{"compound": "bare Rh(111) surface", "system": "surface Rh atom (bonded to H and 9 Rh; level with the adsorbate-free surface's top heavy atom; one of 4 alike) beside reacted SiH2(NMe2)2 (split into C4H12N2Si (on Rh) and 2 × H (on Rh)), at a coverage of 1.01/nm²", "method": "RPBE ΔSCF on r2SCAN+rVV10 geometries", "remark": "its lab check passed, but had no case like this; other products may be lower", "Rh 3d5/2 core-level binding energy relative to EF (calibrated against one experimental peak) [eV]": 306.81, "Rh 3d5/2 CLS relative to the substrate component [eV]": -0.41}